Computed values

| compound | space group | case | method | remark | result |
|---|---|---|---|---|---|
| Ti2Pt3Zn(100) | C2/m, No. 12 | 8.2 Å film | HSE12 | - | DOS within ~0.2 eV of EF 0.209 states/eV per atom; spin polarization P close to the Fermi level -3.64 %; largest local spin magnetic moment μ_spin 0.838 μ_B |
| Mg4Ag5Zn | P4/mmm | - | DFT-r2SCAN | - | DOS within ~0.2 eV of EF 0.248 states/eV per atom |
| Heusler Co2MnGa(110) | - | 4.0 Å film | DFT-PBEsol | - | DOS within ~0.2 eV of EF 1.268 states/eV per atom; spin polarization P close to the Fermi level -26.28 %; largest local spin magnetic moment μ_spin 3.063 μ_B |
| Ti2PS2 | R-3m | sheet, 2 layers | DFT (LDA) | - | DOS within ~0.2 eV of EF 0.479 states/eV per atom |
| MgSc4Al5 | P4/mmm, No. 123 | - | DFT (LDA) | - | DOS within ~0.2 eV of EF 0.594 states/eV per atom |
| CaCoSi | P4/nmm, No. 129 | - | DFT-PBEsol | - | DOS within ~0.2 eV of EF 0.613 states/eV per atom |
| Sc3Ru2Ni(110) | P4/mmm, No. 123 | 4.5 Å film | DFT-r2SCAN | - | DOS within ~0.2 eV of EF 0.708 states/eV per atom |
| IrPTe | - | slab model of the (100) surface, about 10 Å thick (on the ordered crystal's own axes), with S for the outermost Te | DFT-r2SCAN | - | DOS within ~0.2 eV of EF 0.362 states/eV per atom |
| Mn2Fe3Al4(10-10) | P-3m1, No. 164 | 3.5 Å film | DFT-PBEsol | - | DOS within ~0.2 eV of EF 0.967 states/eV per atom; spin polarization P close to the Fermi level -23.04 %; largest local spin magnetic moment μ_spin 3.402 μ_B |
| LaRhCuZn(11-20) | R3m, No. 160 | 8.5 Å film | DFT-HSE06 | - | DOS within ~0.2 eV of EF 0.479 states/eV per atom |
| WRh3(10-10) | P6_3/mmc, No. 194 | 14.1 Å film | r2SCAN+SOC | - | DOS within ~0.2 eV of EF 0.816 states/eV per atom |
| Sc2S | P63/mmc | (10-10) surface, 11.9 Å film | DFT-PBEsol | - | DOS within ~0.2 eV of EF 1.333 states/eV per atom |
| PtPd5(11-20) | P-6m2, No. 187 | 4.1 Å film | DFT-r2SCAN | - | DOS within ~0.2 eV of EF 2.489 states/eV per atom |
| HfTaNiSi2(010) | C2/m, No. 12 | 7.6 Å film | DFT (LDA) | - | DOS within ~0.2 eV of EF 0.652 states/eV per atom |
| PdV2Te6 | C2/m | sheet, 1 layer | HSE06+D3(BJ) | - | DOS within ~0.2 eV of EF 0.319 states/eV per atom; spin polarization P close to the Fermi level 29.50 %; largest local spin magnetic moment μ_spin 1.958 μ_B |
| Ta6Mo | R-3 | - | DFT-r2SCAN | - | DOS within ~0.2 eV of EF 1.048 states/eV per atom |
| YbTl3 | - | slab model of the (111) surface, about 8 Å thick, with Pt for the outermost Tl | DFT-r2SCAN | doubtful | DOS within ~0.2 eV of EF 0.417 states/eV per atom |
| Nb6Ru7(10-11) | R-3m, No. 166 | 13.1 Å film | DFT (LDA) | - | DOS within ~0.2 eV of EF 1.020 states/eV per atom |
| AuAg2(100) | Immm, No. 71 | 7.1 Å film | DFT-PBEsol | doubtful | DOS within ~0.2 eV of EF 0.404 states/eV per atom |
| Ti2Rh3Cu(10-10) | P-3m1, No. 164 | 3.7 Å film | DFT-HSE06 | - | DOS within ~0.2 eV of EF 0.653 states/eV per atom |
| GdCo2B2C | I4/mmm, No. 139 | - | DFT-r2SCAN | - | DOS within ~0.2 eV of EF 0.676 states/eV per atom; spin polarization P close to the Fermi level -31.13 %; largest local spin magnetic moment μ_spin 6.759 μ_B |
| MgSc2O(11-20) | R3m, No. 160 | 9.6 Å film | DFT-r2SCAN | - | DOS within ~0.2 eV of EF 0.886 states/eV per atom |
| Ba2YS3(11-20) | P-3m1, No. 164 | 12.5 Å film | DFT-HSE06 | - | DOS within ~0.2 eV of EF 0.376 states/eV per atom |
| Pb2RuBiO6 | - | slab model of the (001) surface, about 8 Å thick (on the ordered crystal's own axes), with Sn for the outermost Pb | DFT-PBEsol | - | DOS within ~0.2 eV of EF 0.345 states/eV per atom; spin polarization P close to the Fermi level 22.42 %; largest local spin magnetic moment μ_spin 1.103 μ_B |
| Co5Si(110) | P4/mmm, No. 123 | 9.1 Å film | DFT-PBEsol | - | DOS within ~0.2 eV of EF 1.102 states/eV per atom; spin polarization P close to the Fermi level -59.56 %; largest local spin magnetic moment μ_spin 1.879 μ_B |
| Hf5Te4(101) | I4/m, No. 87 | 14.1 Å film | DFT-r2SCAN | - | DOS within ~0.2 eV of EF 0.602 states/eV per atom |
| MnAuAg(110) | I4mm, No. 107 | 9.4 Å film | DFT (LDA) | - | DOS within ~0.2 eV of EF 0.546 states/eV per atom; spin polarization P close to the Fermi level -39.23 %; largest local spin magnetic moment μ_spin 4.089 μ_B |
| oP10-FeB4(001) | - | 4.5 Å film | DFT-r2SCAN | doubtful: a missing or small moment may come from starting with too little spin, or none | DOS within ~0.2 eV of EF 0.401 states/eV per atom |
| Mg2Au4CuSn | R-3m, No. 166 | - | DFT-HSE06 | - | DOS within ~0.2 eV of EF 0.230 states/eV per atom |
| Ba3Au4(010) | Immm, No. 71 | 11.7 Å film | r2SCAN+D3(BJ) | - | DOS within ~0.2 eV of EF 0.540 states/eV per atom |
| Ti3GaC(100) | P4/mbm, No. 127 | 5.8 Å film | DFT-r2SCAN | - | DOS within ~0.2 eV of EF 0.946 states/eV per atom |
| SrRhPdP2(100) | I-4m2, No. 119 | 6.2 Å film | DFT-PBEsol | - | DOS within ~0.2 eV of EF 0.556 states/eV per atom |